DFT results

- cubic AuPd6Fe in Fm-3m, No. 225, double counting: fixed, bands: r2scan, kelvin: 600: r²SCAN+DMFT at 600 K with a fixed double counting minimum of the magnetic-ion character at the VBM and at the CBM (DMFT, 0 if gapless or if the gap is set by a wide band) 0.00 %, DMFT average long-lived local moment per Fe atom 3.23 Bohr magnetons